Formula  Symmetry  Theory  Result
Mg14MnFeO16  P4/mmm, tetragonal  r2SCAN+U  Mn 3d electron count per atom (filled states) 5.2; centre of gravity of the occupied Mn 3d states with respect to the top of the valence band -2.62 eV; Fe 3d electron count per atom (filled states) 6.2; centre of gravity of the occupied Fe 3d states with respect to the top of the valence band -3.57 eV; O 2p electron count per atom (filled states) 5.5; centre of gravity of the occupied O 2p states with respect to the top of the valence band -4.06 eV
Ta2Mo2C3  C2/m  r²SCAN  elastic shear modulus 143 GPa; modulus of elasticity 360 GPa; ν 0.26; density ρ 11.7 g cm⁻³; bulk modulus 240 GPa; elastic anisotropy index Aᵁ 0.72
FeB-type manganese monoboride  Pnma, orthorhombic  r²SCAN  Mn 3d electron count per atom (filled states) 5.8; EF-referenced center of mass of the occupied Mn 3d partial DOS -2.52 eV; B 2p electron count per atom (filled states) 2.7; EF-referenced center of mass of the occupied B 2p partial DOS -5.15 eV
Na3Sc2UTe6  C2/m  r2SCAN+rVV10 shifted to the HSE06 gap  n(0) 2.76; high-frequency dielectric constant ε∞ 7.62; n(589 nm) 2.76; long-wavelength refractive-index anisotropy 0.359; birefringence at 589 nm 0.223; direct absorption edge (α = 1 μm⁻¹) 1.24 eV